At the Slack's formula on r2SCAN+D3's elastic constants level, Zn5Se4S in R3m shows a Slack-model lattice thermal conductivity κ_L at room temperature of 3.1 W/m·K.